Relaxed structures from a DFT study of B on Be's site next to F on O's site in BeO (P63mc)

They can include metastable forms and reference structures, such as a clean host or a free molecule. Learned potentials proposed many of the starting structures, and made any amorphous part.

A periodic cell (BBe149FO149, charge +1, net moment 1 μB), relaxed in DD-r2SCAN (33.8% exact exchange):
300
Lattice="13.3467 0 0 -6.6734 11.5586 0 0 0 12.998" pbc="T T T"
Be -0.001 1.541 0.002
Be 2.664 1.541 0.007
Be 5.333 1.541 0.003
Be 1.327 3.856 0.007
Be 3.989 3.859 0.014
Be 6.663 3.859 0.002
Be -0.006 6.168 0.002
Be 2.657 6.171 0.01
Be 5.325 6.174 0.014
Be 8.005 6.17 0.003
Be -4.006 8.478 0.002
Be -1.338 8.478 0
Be 1.329 8.479 0.002
Be 3.997 8.482 0.007
Be 6.671 8.48 0.007
Be -5.34 10.788 0.003
Be -2.672 10.788 0.002
Be 5.338 10.789 0.002
O 0.001 1.54 1.637
O 2.67 1.542 1.642
O 5.338 1.544 1.636
O 8.007 1.545 1.625
O 10.679 1.54 1.626
O -1.335 3.853 1.631
O 1.334 3.854 1.641
O 4.003 3.854 1.645
O 6.673 3.853 1.634
O 9.339 3.851 1.625
O -2.672 6.164 1.632
O -0.003 6.166 1.637
O 2.667 6.166 1.643
O 5.337 6.164 1.645
O 8.005 6.164 1.636
O -4.006 8.476 1.638
O -1.338 8.478 1.636
O 1.332 8.478 1.637
O 4.003 8.476 1.641
O 6.673 8.475 1.642
O -5.338 10.787 1.639
O -2.67 10.79 1.638
O -0.002 10.79 1.632
O 2.669 10.788 1.631
O 5.34 10.787 1.637
Be 1.335 0.769 2.168
Be 4.003 0.77 2.169
Be 6.671 0.769 2.157
Be 9.347 0.768 2.152
Be 12.015 0.768 2.163
Be 0.001 3.081 2.164
Be 2.667 3.082 2.172
Be 5.337 3.082 2.167
Be 8.009 3.081 2.156
Be 10.682 3.079 2.152
Be -1.336 5.394 2.162
Be 1.331 5.395 2.169
Be 4 5.396 2.174
Be 6.672 5.395 2.167
Be 9.342 5.396 2.157
Be -2.67 7.707 2.165
Be -0.003 7.707 2.166
Be 2.666 7.708 2.169
Be 5.338 7.707 2.172
Be 8.008 7.706 2.169
Be -4.004 10.017 2.168
Be -1.336 10.018 2.165
Be 1.334 10.018 2.162
Be 4.005 10.017 2.164
Be 6.675 10.017 2.168
O 1.341 0.769 3.806
O 4.01 0.773 3.81
O 6.672 0.768 3.796
O 9.352 0.763 3.788
O 12.018 0.767 3.8
O 0.007 3.08 3.801
O 2.676 3.083 3.81
O 5.346 3.083 3.81
O 8.016 3.078 3.8
O 10.688 3.077 3.788
O -1.334 5.393 3.8
O 1.335 5.394 3.806
O 4.006 5.392 3.813
O 6.676 5.387 3.81
O 9.344 5.396 3.796
O -2.669 7.705 3.804
O -0.001 7.706 3.803
O 2.669 7.705 3.806
O 5.341 7.699 3.81
O 8.009 7.699 3.81
O -4.001 10.015 3.807
O -1.334 10.017 3.804
O 1.335 10.017 3.8
O 4.009 10.012 3.801
O 6.678 10.013 3.806
Be 0.007 1.539 4.33
Be 2.673 1.54 4.335
Be 5.342 1.541 4.331
Be 8.017 1.518 4.297
Be 10.687 1.535 4.32
Be 6.68 3.849 4.316
Be -1.323 3.852 4.322
Be 1.339 3.854 4.332
Be 4.007 3.854 4.337
Be 9.367 3.856 4.297
Be -2.665 6.166 4.326
Be 0.001 6.166 4.33
Be 2.667 6.165 4.334
Be 5.339 6.161 4.337
Be 8.009 6.161 4.331
Be -4.003 8.474 4.334
Be -1.334 8.476 4.33
Be 1.334 8.475 4.33
Be 4.005 8.472 4.332
Be 6.675 8.473 4.335
Be -5.335 10.786 4.333
Be -2.667 10.787 4.334
Be 0.001 10.783 4.326
Be 2.675 10.778 4.322
Be 5.344 10.783 4.33
O 8.025 1.512 5.933
O 9.376 3.853 5.933
O 0.01 1.538 5.969
O 2.679 1.543 5.975
O 10.689 1.534 5.965
O 5.351 1.557 5.988
O 6.71 3.831 5.99
O -1.316 3.852 5.96
O 1.347 3.854 5.97
O 4.023 3.853 5.987
O 5.348 6.148 5.987
O 8 6.146 5.988
O -2.669 6.162 5.968
O 0.001 6.166 5.968
O 2.671 6.163 5.973
O -4.007 8.47 5.975
O -1.337 8.477 5.97
O 1.334 8.474 5.968
O 4.009 8.465 5.97
O 6.676 8.467 5.975
O -5.334 10.785 5.972
O -2.666 10.793 5.975
O 0.002 10.789 5.968
O 2.679 10.772 5.96
O 5.346 10.78 5.969
Be 8.069 3.047 6.34
Be 9.369 0.74 6.482
Be 1.343 0.767 6.499
Be 4.009 0.775 6.502
Be 6.681 0.765 6.481
Be 12.029 0.761 6.493
Be 0.016 3.079 6.494
Be 2.674 3.082 6.5
Be 5.358 3.095 6.494
Be 10.717 3.074 6.482
Be -1.328 5.393 6.493
Be 1.334 5.395 6.498
Be 3.996 5.398 6.506
Be 6.672 5.371 6.494
Be 9.351 5.389 6.481
Be -2.669 7.705 6.496
Be -0.001 7.706 6.497
Be 2.667 7.706 6.498
Be 5.341 7.701 6.5
Be 8.007 7.698 6.502
Be -4.002 10.016 6.499
Be -1.334 10.017 6.496
Be 1.338 10.011 6.493
Be 4.015 10.005 6.494
Be 6.68 10.012 6.499
F 8.403 2.854 7.942
O 9.384 0.71 8.13
O 1.35 0.767 8.138
O 4.028 0.796 8.143
O 6.694 0.796 8.128
O 12.035 0.757 8.132
O 0.022 3.079 8.134
O 2.674 3.088 8.141
O 10.75 3.076 8.13
O -1.335 5.394 8.134
O 1.326 5.397 8.139
O 9.33 5.363 8.128
O -2.675 7.7 8.135
O -0.005 7.709 8.135
O 2.662 7.711 8.139
O 5.336 7.699 8.141
O 7.998 7.672 8.143
O -3.999 10.014 8.138
O -1.333 10.024 8.135
O 1.335 10.017 8.134
O 4.018 9.999 8.134
O 6.684 10.005 8.138
O 5.355 3.179 8.207
O 6.597 5.331 8.207
O 3.975 5.411 8.151
Be 8.059 1.416 8.669
Be 0.016 1.536 8.665
Be 2.674 1.544 8.672
Be 5.358 1.549 8.689
Be 10.715 1.519 8.659
Be -1.292 3.853 8.666
Be 1.333 3.857 8.669
Be 3.942 3.893 8.697
Be 9.476 3.871 8.669
Be 8.01 6.143 8.689
Be -2.662 6.168 8.661
Be -0.005 6.171 8.666
Be 2.641 6.181 8.674
Be 5.273 6.198 8.697
Be -4.007 8.471 8.666
Be -1.338 8.478 8.665
Be 1.326 8.478 8.666
Be 3.999 8.475 8.669
Be 6.672 8.47 8.672
Be -5.333 10.785 8.668
Be -2.666 10.793 8.666
Be 0 10.779 8.661
Be 2.69 10.751 8.666
Be 5.351 10.776 8.665
B 6.499 3.953 8.774
O 0.001 1.541 10.302
O 2.667 1.546 10.307
O 10.68 1.539 10.294
O 5.335 1.557 10.308
O 8.006 1.557 10.266
O 9.327 3.846 10.266
O -1.337 3.854 10.302
O 1.324 3.857 10.306
O 3.969 3.867 10.319
O 6.576 3.909 10.26
O -2.681 6.161 10.295
O -0.01 6.169 10.302
O 2.651 6.175 10.31
O 5.308 6.187 10.319
O 7.992 6.16 10.308
O -4.01 8.475 10.301
O -1.342 8.48 10.3
O 1.326 8.483 10.302
O 3.995 8.483 10.306
O 6.668 8.476 10.307
O -5.339 10.788 10.304
O -2.671 10.794 10.301
O -0.003 10.8 10.295
O 2.667 10.789 10.302
O 5.339 10.786 10.302
Be 1.332 0.769 10.836
Be 3.993 0.769 10.838
Be 6.666 0.774 10.833
Be 9.353 0.768 10.829
Be 12.018 0.767 10.831
Be -0.004 3.081 10.836
Be 2.643 3.083 10.847
Be 7.997 3.088 10.795
Be 10.684 3.074 10.829
Be -1.339 5.396 10.833
Be 1.32 5.399 10.839
Be 9.336 5.398 10.833
Be -2.674 7.708 10.832
Be -0.007 7.71 10.834
Be 2.657 7.715 10.839
Be 5.324 7.728 10.847
Be 8.004 7.715 10.838
Be -4.006 10.019 10.833
Be -1.339 10.02 10.832
Be 1.331 10.02 10.833
Be 4.003 10.021 10.836
Be 6.673 10.02 10.836
Be 5.27 3.081 10.86
Be 3.974 5.411 10.856
Be 6.64 5.453 10.86
O 7.988 3.094 12.428
O 1.333 0.771 12.47
O 4.002 0.773 12.47
O 6.671 0.777 12.46
O 9.336 0.777 12.457
O 12.01 0.771 12.465
O -0.005 3.082 12.469
O 2.661 3.084 12.477
O 5.327 3.089 12.47
O 10.668 3.084 12.457
O -1.341 5.395 12.466
O 1.327 5.396 12.473
O 3.993 5.4 12.481
O 6.662 5.4 12.47
O 9.335 5.393 12.46
O -2.674 7.706 12.466
O -0.005 7.708 12.468
O 2.663 7.711 12.473
O 5.333 7.712 12.477
O 8.004 7.706 12.47
O -4.005 10.018 12.469
O -1.337 10.021 12.466
O 1.33 10.022 12.466
O 4.001 10.021 12.469
O 6.672 10.018 12.47
Be 8.003 1.546 12.986
Be 10.677 1.541 12.992
Be -1.338 3.855 12.995
Be 9.336 3.854 12.986
Be -2.671 6.167 12.996
Be -0.003 10.788 12.996
Be 2.666 10.789 12.995

A periodic cell (BBe149FO149), relaxed in DD-r2SCAN (33.8% exact exchange):
300
Lattice="13.3467 0 0 -6.6734 11.5586 0 0 0 12.998" pbc="T T T"
Be 10.676 1.549 0.003
Be 0.001 1.555 0.004
Be 2.673 1.551 0.002
Be -1.332 3.861 -0.001
Be 5.341 6.205 0.002
Be 8.022 6.236 0.005
Be -3.982 8.523 0.044
Be -1.337 8.473 0.001
Be 3.997 8.495 0.007
Be -5.337 10.81 0.013
Be -2.667 10.797 0.005
Be -0.001 10.78 -0.001
Be 2.668 10.789 -0.001
Be 5.331 10.811 0.011
Be 6.661 8.532 0.07
O 2.674 1.549 1.637
O 5.343 1.55 1.626
O 8.005 1.549 1.622
O 10.673 1.548 1.636
O 0.001 1.55 1.64
O -1.334 3.858 1.635
O 1.339 3.858 1.634
O 4.01 3.859 1.624
O 6.676 3.875 1.587
O 9.34 3.86 1.622
O -2.671 6.169 1.636
O 0.001 6.166 1.635
O 2.673 6.168 1.633
O 5.345 6.174 1.632
O 8.009 6.178 1.638
O -1.331 8.478 1.642
O 1.333 8.478 1.638
O 3.995 8.487 1.65
O -2.664 10.798 1.643
O 0 10.79 1.636
O 2.664 10.794 1.637
O 5.333 10.802 1.649
O -3.985 8.498 1.677
O 6.663 8.504 1.685
O -5.336 10.801 1.652
Be 5.346 3.093 2.144
Be 8.005 3.092 2.143
Be 1.336 0.78 2.171
Be 4.007 0.776 2.166
Be 6.674 0.771 2.159
Be 9.341 0.774 2.162
Be 12.01 0.78 2.169
Be 0.002 3.089 2.165
Be 2.672 3.088 2.162
Be 10.677 3.088 2.159
Be -1.335 5.399 2.164
Be 1.337 5.399 2.163
Be 4.007 5.401 2.159
Be 6.678 5.405 2.156
Be 9.342 5.402 2.161
Be -2.664 7.711 2.18
Be 0 7.707 2.168
Be 2.668 7.711 2.169
Be 5.332 7.72 2.178
Be 8.012 7.726 2.176
Be -3.999 10.032 2.186
Be -1.334 10.018 2.17
Be 1.334 10.018 2.166
Be 4 10.025 2.173
Be 6.67 10.04 2.19
O 1.336 0.776 3.806
O 4.005 0.77 3.802
O 6.673 0.767 3.795
O 9.34 0.77 3.797
O 12.011 0.776 3.804
O 0.001 3.086 3.801
O 2.671 3.084 3.797
O 5.341 3.081 3.783
O 8.005 3.08 3.781
O 10.677 3.083 3.794
O -1.335 5.395 3.801
O 1.335 5.395 3.801
O 4.003 5.394 3.794
O 6.673 5.391 3.792
O 9.343 5.393 3.797
O -2.668 7.704 3.815
O -0.001 7.704 3.807
O 2.667 7.705 3.806
O 5.335 7.707 3.81
O 8.008 7.707 3.812
O -4.004 10.021 3.819
O -1.336 10.015 3.808
O 1.333 10.015 3.804
O 4.002 10.02 3.808
O 6.673 10.026 3.82
Be 0 1.544 4.332
Be 2.67 1.543 4.33
Be 5.339 1.537 4.321
Be 8.007 1.537 4.319
Be 10.676 1.541 4.326
Be 6.673 3.847 4.311
Be -1.334 3.854 4.327
Be 1.336 3.855 4.329
Be 4.005 3.853 4.319
Be 9.342 3.85 4.317
Be -2.668 6.163 4.333
Be 0 6.164 4.333
Be 2.669 6.165 4.331
Be 5.335 6.166 4.323
Be 8.009 6.165 4.326
Be -4.006 8.475 4.345
Be -1.336 8.472 4.341
Be 1.333 8.473 4.336
Be 4.001 8.477 4.338
Be 6.673 8.478 4.341
Be -5.337 10.793 4.342
Be -2.67 10.785 4.34
Be -0.002 10.782 4.332
Be 2.667 10.785 4.333
Be 5.335 10.792 4.338
O 6.671 3.83 5.946
O 0.001 1.541 5.966
O 2.67 1.538 5.966
O 5.335 1.527 5.959
O 8.007 1.527 5.959
O 10.676 1.535 5.961
O -1.334 3.849 5.964
O 4.005 3.846 5.958
O 9.342 3.837 5.951
O 1.336 3.851 5.966
O -2.67 6.157 5.967
O -0.001 6.159 5.971
O 2.67 6.16 5.968
O 5.333 6.16 5.953
O 8.005 6.151 5.96
O -4.014 8.464 5.984
O -1.341 8.467 5.978
O 1.333 8.468 5.973
O 4.004 8.472 5.973
O 6.673 8.471 5.977
O -5.336 10.788 5.973
O -2.675 10.776 5.977
O -0.004 10.777 5.969
O 2.667 10.779 5.97
O 5.334 10.788 5.968
Be 1.334 0.769 6.499
Be 3.997 0.756 6.495
Be 6.671 0.755 6.49
Be 9.346 0.758 6.492
Be 12.013 0.768 6.495
Be 0.001 3.08 6.495
Be 2.668 3.078 6.492
Be 5.329 3.063 6.47
Be 8.015 3.064 6.47
Be 10.681 3.073 6.487
Be -1.336 5.389 6.499
Be 1.335 5.392 6.499
Be 4.003 5.389 6.491
Be 6.663 5.379 6.453
Be 9.345 5.378 6.483
Be -2.681 7.696 6.513
Be -0.004 7.699 6.505
Be 2.671 7.701 6.506
Be 5.338 7.7 6.504
Be 7.998 7.686 6.519
Be -4.013 10.002 6.514
Be -1.341 10.005 6.505
Be 1.333 10.007 6.501
Be 4.006 10.01 6.505
Be 6.672 10.021 6.494
O 3.995 0.749 8.133
O 1.336 0.773 8.133
O 6.67 0.75 8.131
O 9.346 0.755 8.13
O 12.015 0.773 8.128
O 0.005 3.082 8.131
O 2.672 3.076 8.13
O 5.331 3.052 8.117
O 8.009 3.057 8.12
O 10.687 3.065 8.121
O 6.643 5.336 8.066
O -1.336 5.386 8.136
O 1.338 5.391 8.137
O 4.006 5.381 8.131
O 9.352 5.354 8.106
O -0.007 7.697 8.141
O 2.674 7.697 8.141
O 5.345 7.688 8.139
O -1.344 10 8.14
O 1.333 10.004 8.137
O 4.01 10.007 8.14
O 6.672 10.037 8.111
O -2.691 7.688 8.151
O 7.979 7.65 8.168
O -4.023 9.99 8.153
Be 6.668 3.818 8.532
Be 4.001 3.843 8.649
Be 9.359 3.823 8.65
Be 5.357 6.137 8.643
Be 7.986 6.057 8.637
Be 0.002 1.542 8.663
Be 2.667 1.534 8.662
Be 5.328 1.504 8.652
Be 8.011 1.506 8.651
Be 10.683 1.529 8.659
Be -1.331 3.846 8.659
Be 1.337 3.852 8.66
Be -2.684 6.146 8.665
Be -0.002 6.158 8.667
Be 2.678 6.159 8.668
Be -4.05 8.432 8.714
Be -1.354 8.456 8.675
Be 1.336 8.462 8.671
Be 4.019 8.461 8.693
Be 6.667 8.506 8.663
Be -5.344 10.79 8.669
Be -2.686 10.758 8.67
Be -0.006 10.762 8.664
Be 2.674 10.768 8.666
Be 5.338 10.794 8.664
F 6.646 3.584 10.217
O 7.928 5.667 10.169
O 2.675 1.546 10.301
O 5.321 1.492 10.295
O 8.015 1.494 10.293
O 10.682 1.527 10.298
O 0.004 1.556 10.303
O -1.325 3.847 10.298
O 4.02 3.829 10.291
O 9.388 3.753 10.289
O 1.345 3.855 10.299
O -2.707 6.132 10.3
O 2.704 6.15 10.304
O 5.417 6.082 10.278
O -0.001 6.156 10.303
O -4.088 8.428 10.344
O -1.364 8.451 10.31
O 1.336 8.458 10.305
O 4.028 8.46 10.315
O 6.627 8.706 10.254
O -5.332 10.833 10.309
O -2.687 10.758 10.306
O -0.008 10.76 10.301
O 2.669 10.766 10.301
O 5.315 10.843 10.302
Be 3.984 0.734 10.83
Be 6.67 0.731 10.827
Be 9.359 0.736 10.827
Be 1.341 0.792 10.836
Be 12.009 0.79 10.835
Be 5.255 2.991 10.84
Be 8.103 2.994 10.831
Be 0.009 3.091 10.83
Be 2.666 3.081 10.827
Be 10.711 3.051 10.831
Be 9.32 5.299 10.814
Be -1.346 5.39 10.827
Be 1.349 5.398 10.829
Be 4.052 5.376 10.832
Be -2.736 7.683 10.843
Be -0.01 7.696 10.832
Be 2.704 7.702 10.832
Be -4.034 9.99 10.841
Be -1.351 9.991 10.834
Be 1.336 9.996 10.83
Be 4.018 9.998 10.83
Be 6.653 10.134 10.838
Be 5.532 7.692 10.88
B 6.832 6.172 10.957
Be 7.724 7.81 11.007
O 5.349 3.087 12.435
O 8.006 3.088 12.428
O 6.691 5.458 12.382
O 1.339 0.793 12.475
O 4.008 0.778 12.467
O 6.674 0.767 12.461
O 9.342 0.774 12.464
O 12.011 0.792 12.475
O 0.005 3.095 12.468
O 2.679 3.093 12.464
O 10.68 3.088 12.469
O -1.339 5.399 12.466
O 1.342 5.4 12.466
O 4.025 5.404 12.463
O 9.328 5.409 12.455
O -2.676 7.712 12.482
O -0.002 7.706 12.469
O 2.671 7.71 12.473
O 5.333 7.75 12.521
O -3.999 10.046 12.483
O -1.337 10.016 12.472
O 1.334 10.016 12.469
O 4.002 10.033 12.475
O 6.666 10.065 12.489
O 8.026 7.819 12.608
Be 6.682 3.886 12.929
Be 5.344 1.537 12.994
Be 8.006 1.536 12.99
Be 1.339 3.862 12.996
Be 4.009 3.867 12.991
Be 9.345 3.869 12.988
Be -2.675 6.174 12.993
Be 0 6.167 12.994
Be 2.676 6.174 12.992
Be 1.335 8.473 12.996

A periodic cell (BBe149FO149, charge -1, net moment 1 μB), relaxed in DD-r2SCAN (33.8% exact exchange):
300
Lattice="13.3467 0 0 -6.6734 11.5586 0 0 0 12.998" pbc="T T T"
Be -0.005 1.541 -0.001
Be 2.663 1.537 0.001
Be 1.325 3.85 0.003
Be 3.989 3.845 0.008
Be -0.008 6.167 0.004
Be 2.639 6.168 0.017
Be 1.325 8.481 0.004
Be 3.97 8.503 0.029
Be 6.652 8.496 0.043
Be 2.661 10.8 0.001
Be 5.331 10.795 0.002
Be 5.246 6.2 0.081
O -0.005 1.543 1.638
O 2.663 1.541 1.641
O 5.333 1.542 1.638
O 8.001 1.548 1.63
O 10.671 1.548 1.633
O -1.341 3.854 1.632
O 1.326 3.854 1.642
O 3.992 3.853 1.65
O 6.657 3.857 1.63
O 9.333 3.862 1.62
O -2.68 6.167 1.625
O -0.008 6.168 1.641
O 7.991 6.164 1.632
O -4.004 8.483 1.642
O -1.337 8.48 1.635
O 1.324 8.482 1.645
O -5.344 10.791 1.642
O -2.671 10.79 1.639
O -0.004 10.792 1.636
O 2.66 10.797 1.642
O 5.33 10.795 1.645
O 2.65 6.17 1.657
O 5.301 6.178 1.691
O 3.978 8.493 1.67
O 6.658 8.488 1.671
Be 7.994 3.091 2.149
Be 1.331 0.771 2.166
Be 4.001 0.771 2.165
Be 6.668 0.775 2.16
Be 9.334 0.779 2.161
Be 12.005 0.776 2.165
Be -0.007 3.083 2.165
Be 2.662 3.08 2.17
Be 5.332 3.084 2.164
Be 10.668 3.088 2.153
Be -1.344 5.396 2.157
Be 1.323 5.395 2.174
Be 3.98 5.393 2.192
Be 6.657 5.396 2.166
Be 9.329 5.4 2.152
Be -2.675 7.711 2.156
Be -0.007 7.71 2.168
Be 2.654 7.712 2.184
Be 5.318 7.722 2.193
Be 8.004 7.71 2.16
Be -4.006 10.019 2.163
Be -1.338 10.02 2.163
Be 1.328 10.023 2.169
Be 3.993 10.029 2.179
Be 6.667 10.028 2.177
O 1.332 0.772 3.803
O 4.002 0.771 3.802
O 6.672 0.771 3.799
O 9.341 0.773 3.8
O 12.009 0.773 3.802
O -0.002 3.082 3.801
O 2.665 3.081 3.806
O 5.335 3.083 3.804
O 8.003 3.083 3.79
O 10.677 3.082 3.789
O -1.334 5.393 3.793
O 1.331 5.393 3.81
O 3.995 5.392 3.822
O 6.669 5.395 3.805
O 9.341 5.396 3.79
O -2.666 7.708 3.793
O 0 7.707 3.805
O 2.664 7.706 3.82
O 5.331 7.71 3.824
O 8.007 7.707 3.802
O -4.004 10.021 3.8
O -1.334 10.018 3.801
O 1.333 10.019 3.807
O 4 10.022 3.815
O 6.67 10.024 3.81
Be -0.001 1.541 4.332
Be 2.669 1.54 4.333
Be 5.338 1.541 4.331
Be 8.006 1.542 4.326
Be 10.675 1.542 4.327
Be 4.001 3.85 4.34
Be 9.341 3.849 4.312
Be -1.336 3.853 4.324
Be 1.333 3.851 4.335
Be 6.672 3.853 4.331
Be -2.666 6.168 4.315
Be -0.001 6.165 4.332
Be 2.666 6.164 4.348
Be 5.336 6.164 4.344
Be 8.006 6.165 4.326
Be -4.001 8.479 4.323
Be -1.334 8.478 4.331
Be 1.333 8.478 4.342
Be 4.001 8.479 4.35
Be 6.67 8.48 4.335
Be -5.338 10.79 4.333
Be -2.669 10.789 4.331
Be -0.001 10.79 4.334
Be 2.667 10.791 4.338
Be 5.336 10.792 4.338
O 9.352 3.839 5.936
O -2.65 6.166 5.941
O 0.002 1.539 5.966
O 2.672 1.539 5.967
O 5.342 1.537 5.963
O 8.011 1.535 5.959
O 10.681 1.537 5.962
O -1.329 3.85 5.959
O 4.004 3.85 5.97
O 6.678 3.85 5.964
O 1.337 3.85 5.969
O 0.01 6.164 5.966
O 2.675 6.162 5.981
O 5.346 6.158 5.98
O 8.017 6.162 5.96
O -3.992 8.48 5.952
O -1.326 8.476 5.966
O 1.341 8.475 5.976
O 4.009 8.472 5.984
O 6.672 8.479 5.964
O -5.335 10.789 5.964
O -2.663 10.788 5.964
O 0.005 10.786 5.969
O 2.673 10.784 5.973
O 5.338 10.789 5.97
Be 9.372 5.378 6.448
Be 1.338 0.768 6.499
Be 4.008 0.768 6.5
Be 6.677 0.77 6.501
Be 9.345 0.767 6.499
Be 12.014 0.768 6.499
Be 0.004 3.079 6.497
Be 2.673 3.078 6.503
Be 5.341 3.077 6.502
Be 8.015 3.076 6.491
Be 10.684 3.077 6.488
Be -1.323 5.392 6.489
Be 1.342 5.391 6.504
Be 4.013 5.388 6.514
Be 6.681 5.384 6.507
Be -2.663 7.704 6.495
Be 0.006 7.705 6.502
Be 2.677 7.703 6.516
Be 5.347 7.697 6.519
Be 8.017 7.722 6.477
Be -3.998 10.017 6.499
Be -1.331 10.017 6.501
Be 1.339 10.016 6.505
Be 4.009 10.012 6.511
Be 6.677 10.021 6.497
O 9.402 5.362 8.048
O 1.337 0.771 8.131
O 4.005 0.767 8.128
O 6.68 0.767 8.133
O 9.354 0.76 8.13
O 12.018 0.768 8.133
O 0.009 3.076 8.131
O 2.67 3.076 8.134
O 5.33 3.072 8.114
O 8.035 3.068 8.107
O 10.696 3.071 8.122
O -1.305 5.384 8.12
O 1.35 5.386 8.136
O 4.019 5.383 8.146
O -2.651 7.695 8.123
O 0.015 7.701 8.135
O 2.683 7.697 8.149
O 8.018 7.728 8.086
O -3.997 10.027 8.122
O -1.327 10.015 8.133
O 1.344 10.012 8.138
O 4.015 10.006 8.144
O 6.677 10.029 8.121
O 6.713 5.392 8.152
O 5.354 7.683 8.155
Be 8.079 6.173 8.5
Be 9.355 3.843 8.633
Be 0.006 1.536 8.664
Be 2.674 1.535 8.665
Be 5.341 1.539 8.671
Be 8.018 1.539 8.67
Be 10.684 1.535 8.661
Be -1.322 3.847 8.659
Be 1.343 3.846 8.668
Be 4.013 3.839 8.674
Be 6.686 3.823 8.707
Be 5.369 6.127 8.707
Be -2.63 6.158 8.652
Be 0.02 6.16 8.665
Be 2.685 6.155 8.678
Be -3.987 8.486 8.703
Be -1.325 8.473 8.668
Be 1.349 8.471 8.675
Be 4.027 8.459 8.7
Be 6.688 8.488 8.66
Be -5.329 10.786 8.666
Be -2.666 10.786 8.67
Be 0.007 10.786 8.668
Be 2.681 10.78 8.672
Be 5.346 10.785 8.671
F 8.573 6.362 9.968
O 6.656 3.631 10.231
O 0.001 1.539 10.301
O 2.663 1.532 10.302
O 5.316 1.493 10.299
O 8.037 1.506 10.299
O 10.683 1.542 10.298
O -1.32 3.843 10.298
O 1.333 3.844 10.305
O 3.98 3.819 10.308
O 9.357 3.865 10.274
O -2.552 6.151 10.299
O 0.033 6.161 10.301
O 2.66 6.151 10.314
O -3.903 8.543 10.279
O -1.293 8.481 10.299
O 1.353 8.473 10.308
O 4.018 8.465 10.327
O 6.662 8.561 10.263
O -5.331 10.804 10.299
O -2.656 10.798 10.3
O 0.013 10.782 10.301
O 2.683 10.777 10.306
O 5.338 10.803 10.306
O 5.239 6.088 10.352
Be 1.337 0.766 10.83
Be 4.001 0.757 10.83
Be 6.677 0.771 10.818
Be 9.348 0.762 10.828
Be 12.011 0.773 10.83
Be 0.003 3.074 10.83
Be 2.664 3.062 10.834
Be 5.354 3.057 10.808
Be 7.972 3.094 10.803
Be 10.678 3.08 10.817
Be -1.283 5.388 10.833
Be 1.34 5.387 10.836
Be 9.464 5.372 10.808
Be -2.662 7.732 10.81
Be 0.017 7.706 10.83
Be 2.691 7.7 10.843
Be -3.992 9.998 10.82
Be -1.329 10.019 10.823
Be 1.344 10.015 10.831
Be 4.016 10.001 10.837
Be 6.687 10.039 10.828
Be 3.956 5.339 10.865
Be 5.436 7.656 10.905
Be 7.604 7.464 10.977
B 6.553 5.988 11.127
O 9.317 5.416 12.429
O 1.327 0.773 12.472
O 3.994 0.769 12.475
O 6.669 0.775 12.465
O 9.338 0.779 12.47
O 12.005 0.779 12.471
O -0.008 3.081 12.47
O 2.653 3.075 12.477
O 5.311 3.069 12.47
O 7.99 3.1 12.46
O 10.665 3.093 12.458
O -1.335 5.392 12.474
O 1.319 5.39 12.478
O 3.953 5.39 12.505
O 6.53 5.412 12.547
O -2.666 7.711 12.466
O -0.002 7.705 12.472
O 2.652 7.709 12.487
O 8.003 7.747 12.536
O -4.004 10.032 12.475
O -1.335 10.021 12.468
O 1.332 10.022 12.473
O 3.991 10.033 12.481
O 6.664 10.03 12.479
O 5.284 7.746 12.559
Be 5.328 1.54 12.99
Be 10.668 1.55 12.991
Be 7.998 1.556 12.983
Be 6.63 3.848 12.963
Be -1.343 3.855 12.993
Be 9.318 3.866 12.974
Be -2.679 6.179 12.982
Be 7.962 6.187 12.975
Be -4.005 8.492 12.98
Be -1.339 8.479 12.99
Be -5.34 10.788 12.996
Be -2.674 10.79 12.994
Be -0.004 10.794 12.992
